Crystal	System	Method	Remark	Result
Ir(hfac)(CO)2 adsorbed on Ir(211) precovered with 2.2 Si per nm²	1.82 nm² cell, hfac: hexafluoroacetylacetonate	RPBE//rev-vdW-DF2	the same calculation in rev-vdW-DF2 missed its lab check on clean surfaces	adsorption energy E_ads (negative = bound) -0.82 eV
CH3/C54-TiSi2(111) (Si termination, Ti precoverage 17.6 nm⁻²)	lateral cell area: 1.36 nm²	optB88-vdW//rev-vdW-DF2	the same calculation in rev-vdW-DF2 missed its lab check on clean surfaces; the program warned about an electronic state	adsorption energy E_ads (negative = bound) -2.80 eV; E_ads − E_ads(clean surface), positive if weaker -0.69 eV
SiCl2 on the Si-terminated tetragonal WSi2(112) surface at an initial N coverage of 4.8 atoms/nm²	lateral cell area: 1.24 nm²	r²SCAN+rVV10//rev-vdW-DF2	the same calculation in rev-vdW-DF2 missed its lab check on clean surfaces; the surface itself rearranges; the layer has a lower arrangement that the search missed	adsorption energy E_ads (negative = bound) -2.51 eV; E_ads − E_ads(clean surface), positive if weaker 0.10 eV
Ru(cymene)(tmm) adsorbed on Ru(0001) precovered with 7.5 NH per nm²	1.59 nm² cell, cymene: p-cymene, tmm: trimethylenemethane	RPBE//rev-vdW-DF2	the same calculation in rev-vdW-DF2 missed its lab check on clean surfaces; the layer has a lower arrangement that the search missed	adsorption energy E_ads (negative = bound) 0.44 eV
CH3CH2CH2N(CH3)CH3 adsorbed on the NiSi (010) facet terminated by nickel and silicon (b axis shortest, c axis longest)	-	optB88-vdW//rev-vdW-DF2	the same calculation in rev-vdW-DF2 missed its lab check	adsorption energy E_ads (negative = bound) -1.35 eV; formation energy relative to CH4(g), NH3(g) and H2(g) 2.48 eV
RuO4 adsorbed on hydroxylated wurtzite ZnO(0001), with 5.6 bridging OH per nm²	coverage 0.92 per nm², intact	r²SCAN+rVV10	not checked against measurements; the gap nearly closes, so it's sensitive to the cell and method; the slab has an unscreened polarization field; a bond of the surface opens	adsorption energy (negative if bound) -1.19 eV
cyclo[C(CH3)(SiI3)CHCHCHCH] adsorbed on Si-terminated HfSi(210) (axes b < c < a)	-	rev-vdW-DF2	this method missed its lab check; an adsorbate has partly split; some starts fell apart, so it may be short-lived	adsorption energy E_ads (negative = bound) -2.51 eV; formation energy relative to CH4(g), SiH4(g), HI(g) and H2(g) 1.88 eV
SiH2Cl2* on Si-terminated CoSi2(111) precovered by CO* at 3.6 nm⁻²	lateral cell area: 1.12 nm²	optB88-vdW//rev-vdW-DF2	the same calculation in rev-vdW-DF2 missed its lab check on clean surfaces	adsorption energy E_ads (negative = bound) -0.58 eV; E_ads − E_ads(clean surface), positive if weaker -0.13 eV
Si(OEt)4 adsorbed on fluorinated β-Ga2O3(010), with 2.9 terminal F and 8.7 bridging F per nm²	associative (non-dissociative) adsorption at 0.73 nm⁻²	rev-vdW-DF2//r²SCAN+rVV10	not checked against measurements; the surface is metastable, as it has a lower form	adsorption energy (negative if bound) -1.91 eV
SiH3Cl* on Si-terminated Mo3Si(110) precovered by PF3* at 3.7 nm⁻²	lateral cell area: 1.35 nm²	RPBE//rev-vdW-DF2	the same calculation in rev-vdW-DF2 missed its lab check on clean surfaces; the layer rearranges into a higher form than its reference, and a lower one may exist	adsorption energy E_ads (negative = bound) 0.19 eV; E_ads − E_ads(clean surface), positive if weaker 1.09 eV
RuCp2 adsorbed on 4H-SiC(000-1), with one H on each top C atom	associative (non-dissociative) adsorption at 1.02 nm⁻²	ωB97M-V//r²SCAN+rVV10	not checked against measurements	adsorption energy (negative if bound) -0.59 eV
atomic I adsorbed on Si-terminated tetragonal MoSi2(112) precovered with 8.1 Cl per nm²	1.24 nm² cell	rev-vdW-DF2	this method missed its lab check on clean surfaces; the surface itself rearranges; the layer rearranges into a higher form than its reference, and a lower one may exist; the layer has a lower arrangement that the search missed; may include a further rebuilding of the surface	adsorption energy E_ads (negative = bound) -1.47 eV; E_ads − E_ads(clean surface), positive if weaker 1.24 eV
N2H4 adsorbed on bare monoclinic HfO2(001)	coverage 0.95 per nm², intact	r²SCAN+rVV10 in VASP	the surface is metastable, as it has a lower form	adsorption energy (negative if bound) -2.17 eV
N2H4/β-Si3N4(0001) adsorption system, bare surface	associative (non-dissociative) adsorption at 0.67 nm⁻²	RPBE-D3//r²SCAN+rVV10	not checked against measurements; the surface is metastable, as it has a lower form	adsorption energy (negative if bound) -2.69 eV
O3 on the bare dimer-reconstructed (100) surface of diamond, (2×1) with symmetric dimers	associative (non-dissociative) adsorption at 0.99 nm⁻²	HSE06-D3//r²SCAN+rVV10	the same calculation in r2SCAN+rVV10 missed its lab check	adsorption energy (negative if bound) -5.18 eV
surface-bound Al(CH3)F2 on aluminum-terminated NiAl(100)	-	RPBE//rev-vdW-DF2	the same calculation in rev-vdW-DF2 missed its lab check	adsorption energy E_ads (negative = bound) -1.84 eV; ΔE_form (ref. Al(s), CH4(g), HF(g), H2(g)) -3.71 eV
Mo(acac)3 adsorbed on Mo(110) precovered with 3.4 C2H5 per nm²	1.75 nm² cell, acac: acetylacetonate	r²SCAN+rVV10//rev-vdW-DF2	the same calculation in rev-vdW-DF2 missed its lab check on clean surfaces	adsorption energy E_ads (negative = bound) -4.05 eV; E_ads − E_ads(clean surface), positive if weaker 3.23 eV
ZnEt2 adsorbed on fluorinated MgO(111), with 13.1 bridging F per nm²	associative (non-dissociative) adsorption at 1.09 nm⁻²	RPBE-D3//r²SCAN+rVV10	not checked against measurements	adsorption energy (negative if bound) -0.54 eV
EtOH adsorbed on α-cristobalite SiO2(101) with 4.9 Si-H per nm²	associative (non-dissociative) adsorption at 0.61 nm⁻²	rev-vdW-DF2//r²SCAN+rVV10	not checked against measurements	adsorption energy (negative if bound) -0.30 eV
tBuNH2 adsorbed on bare monoclinic ZrO2(-111)	associative (non-dissociative) adsorption at 0.75 nm⁻²	rev-vdW-DF2//r²SCAN+rVV10	-	adsorption energy (negative if bound) -1.45 eV
Ta(NtBu)(NEt2)3 adsorbed on bare Si0.5Ge0.5(100), with buckled dimers (p(2×2))	coverage 0.41 per nm², intact	ωB97M-V//r²SCAN+rVV10	the same calculation in r2SCAN+rVV10 missed its lab check; partly dissociated, with a bond stretched by over 18%; one random arrangement of the alloy	adsorption energy (negative if bound) -2.93 eV
N adatom on clean Nb(110)	adsorbate surface density 0.81 × 10¹⁸ m⁻²	rev-vdW-DF2	the same calculation in r2SCAN+rVV10 missed its lab check	adsorption energy (negative if bound) -7.77 eV; ΔE_ads relative to ½ N2(g) -2.61 eV
AlBr2I/D0_23-ZrAl3(110) (Al-terminated)	-	optB88-vdW//rev-vdW-DF2	the same calculation in rev-vdW-DF2 missed its lab check	adsorption energy E_ads (negative = bound) -2.43 eV; ΔE_form (ref. Al(s), HBr(g), HI(g), H2(g)) -5.59 eV
CH4 adsorbed on silicon-terminated NbSi2(10-12) after deposition of 15.6 at./nm² of silicon	lateral cell area: 1.53 nm²	rev-vdW-DF2	this method missed its lab check on clean surfaces; an adsorbed state may be short-lived; the layer has a lower arrangement that the search missed; the layer is metastable	adsorption energy E_ads (negative = bound) -0.22 eV; E_ads − E_ads(clean surface), positive if weaker -0.08 eV